1. inverse perovskite La3InO, +2.25% axial strain in the [110] direction: HSE06 mean density of states in a window of roughly ±0.2 eV centred on E_F 0.486 states/eV per atom, strain energy 3.646 meV per atom, uniaxial stress (tension positive) 2.062 GPa
2. HfZrRuZn (space group I4/mmm), on the lattice of HfNbRuZn: HISS mean density of states in a window of roughly ±0.2 eV centred on E_F 0.178 states/eV per atom
3. Ba2CuO3 (space group Immm), biaxially strained by +1.5% in the (001) plane: LDA mean density of states in a window of roughly ±0.2 eV centred on E_F 0.117 states/eV per atom
4. TiCoPtAl (space group I-4m2): SCAN (remark: doubtful: the average over energy may be far from the value at the Fermi level itself, and can even change the other way) mean density of states in a window of roughly ±0.2 eV centred on E_F 0.310 states/eV per atom